{"formula": "CsPuSeS", "sg": "R3m", "xc": "r2SCAN+rVV10", "electron effective mass in the ab plane [m₀]": 7.4}
{"formula": "Cl₂MnO₃W", "sg": "#63", "xc": "r2SCAN+U", "m_e*[100] [m₀]": 0.70, "electron effective mass m_e* along the b direction [m₀]": 3.6, "electron effective mass m_e* along the c direction [m₀]": 4.9}
{"formula": "PaRb₂S₆U₂", "sg": "#12", "xc": "r2SCAN+rVV10", "electron effective mass m_e* along the b direction [m₀]": 0.61, "electron effective mass m* along a direction tilted 7° from the reciprocal axis a* [m₀]": 0.73, "m_e* (7° from [001]) [m₀]": 1.4}
{"formula": "BiCuF6", "sg": "R-3", "xc": "r²SCAN", "electron effective mass in the ab plane [m₀]": 7.2, "electron effective mass m_e* along the c direction [m₀]": 17}
{"formula": "AlBa₂F₁₁Fe₂", "sg": "#145", "xc": "r2SCAN+U", "electron effective mass in the ab plane [m₀]": 26, "electron effective mass m_e* along the c direction [m₀]": 43}
{"formula": "La₃NpRb₃Se₈", "sg": "#166", "xc": "r2SCAN+rVV10", "electron effective mass in the ab plane [m₀]": 3.6}
{"formula": "C8H5FeNO2S", "sg": "P21/m", "xc": "r2SCAN+rVV10", "effective mass of electrons in the [101] direction [m₀]": 3.0, "electron effective mass m_e* along the b direction [m₀]": 42}
{"formula": "KSi2O3N", "sg": "P6322", "xc": "r²SCAN", "electron effective mass in the ab plane [m₀]": 0.46, "electron effective mass m_e* along the c direction [m₀]": 0.54}